First-principles data

the 180° domain wall on (010) in polar orthorhombic (Pca21) ZrO2, with the tetragonal pattern reversed and the polar layers in register, which is locally Pbca, strained across the polar axis by 0% along a and +1.5% along b; r2SCAN+rVV10; d_mean(Zr) inside a domain: 2.167 Å; mean Zr bond length at the domain wall: 2.165 Å; average Zr bond length at the saddle point of domain-wall motion: 2.156 Å
180° domain wall on (010) in polar orthorhombic (Pca21) Zr₀.₈₇₅Ce₀.₁₂₅O₂, tetragonal order parameter reversed, polar layers in phase, local symmetry Pbca, one randomly generated arrangement with 168 sites; r2SCAN+rVV10; d_mean(Zr) inside a domain: 2.166 Å; d_mean(Ce) inside a domain: 2.287 Å; mean Zr bond length at the domain wall: 2.163 Å
180° domain wall on (010) in polar orthorhombic (Pca21) Zr₀.₉₂₉Ti₀.₀₇₁O₂, tetragonal order parameter reversed, polar layers in phase, local symmetry Pbca, one randomly generated arrangement with 168 sites; r2SCAN+rVV10; d_mean(Zr) inside a domain: 2.159 Å; d_mean(Ti) inside a domain: 2.085 Å; mean Zr bond length at the domain wall: 2.158 Å